Simulation summary

crystal  case  theory  remark  stable charge with the Fermi level at the VBM of amorphous InGaZnO4 [e]  stable charge with the Fermi level at the CBM of amorphous InGaZnO4 [e]
oxygen-vacancy–nitrogen complex near the interface of an amorphous SiO2 film on amorphous InGaZnO4  2.2 angstroms inside the InGaZnO4 (amorphous) from interface 1  HISS  one site in one model; shallow levels aren't counted; a nearby site is lower; a lower state of another sort isn't counted; includes a wider rearrangement of the stack  4  -1